First-principles data

When the zinc(0001)/cesium(110) interface is calculated with r2SCAN+rVV10, the work of separation W_sep is 0.726 J/m2, the shortest interfacial contact distance is 3.40 Å and the contact potential difference Φ(Zn) − Φ(Cs) is 2.14 eV.
When the PtCoO2(01-12)/monoclinic zirconia(11-1) interface is calculated with r2SCAN+rVV10 (remark: this method failed a lab check: work of separation), the work of separation W_sep is 1.70 J/m2.